First-principles data

Crystal	Symmetry	System	Method	Result	experiment
Sc2AlSi2	I4/mmm	-	DFT (PBE)	atomic volume 20.3 Å3/atom	-
EuTe	Pm-3m	-	DFT (r2SCAN)	ΔE$_{f}$ -1.69 eV atom⁻¹	EuTe (rock-salt, Fm-3m): formation enthalpy = -389.9 kJ/mol (298 K)
Na2BeC4	P42/nmc	-	DFT (PBEsol)	magnetic moment 0.00 μB/atom	-
K$_{7}$Si$_{3}$C$_{32}$F$_{21}$	P1, #1	-	r2SCAN+rVV10	shear modulus μ 40 GPa; modulus of elasticity 100 GPa	-
Cs2Sn2O3	I213	-	DFT (PBE)	density 4.77 g cm⁻³; E$_{compound}$ − E$_{competing}$ phases 14 meV atom⁻¹; atomization energy per atom 3.86 eV atom⁻¹	Cs2Sn2O3 (orthorhombic, Pnma): density = 4.84 g/cm³
NbBr$_{4}$	C2/m, #12	-	PBE+D3	ΔE$_{f}$ -0.87 eV atom⁻¹	-
Mn3O4(OH)4	P1	-	r2SCAN+rVV10	density 4.34 g cm⁻³; E$_{compound}$ − E$_{competing}$ phases 63 meV atom⁻¹; atomization energy per atom 4.44 eV atom⁻¹	-
CaHfO$_{3}$	R3c, #161	-	r2SCANh	ΔE$_{f}$ -3.66 eV atom⁻¹	CaHfO3 (Pnma): formation enthalpy = -425.1 kcal/mol (298 K)
Ra$_{2}$BiCoO$_{6}$	Cm, #8	-	r2SCAN+U	atomic volume 15.7 Å3/atom	-
ZnBeS$_{2}$	P4$_{1}$2$_{1}$2, #92	-	DFT (PBE)	ΔE$_{f}$ -0.89 eV atom⁻¹	-
TlBiF$_{4}$	I4$_{1}$/amd, #141	-	optB86b-vdW	atomic volume 17.6 Å3/atom	-
SrCa2TeO6	P21/c	no spin	DFT (r2SCAN)	shear modulus μ 60 GPa; modulus of elasticity 153 GPa	-